{"compound": "amorphous gallium-zinc oxide (2:1 Ga:Zn)", "system": "Ga atom (bonded to 4 O; 3.33 Å from the defect) at interstitial H (charge +1; as a hydroxyl; nearest metals Ga at 2.3 Å, Ga at 2.4 Å, Ga at 2.6 Å, Ga at 3.3 Å and Ga at 3.3 Å)", "method": "HSE06 on r2SCAN geometries", "remark": "such values missed their lab check; a learned potential made the glass", "C_Q(⁷¹Ga) [MHz]": -7.0}
{"compound": "amorphous Ga-Zn oxide (Ga:Zn = 5:1)", "system": "Ga atom (bonded to 4 O; 2.72 Å from the defect) at interstitial H (charge -1; as a hydroxyl; nearest metals Ga at 2.5 Å, Zn at 2.5 Å, Ga at 2.6 Å, Ga at 2.7 Å and Ga at 2.9 Å)", "method": "r2SCAN", "remark": "such values missed their lab check; a learned potential made the glass; metals trap two of the electrons", "C_Q(⁷¹Ga) [MHz]": -17.0, "ηQ": 0.84}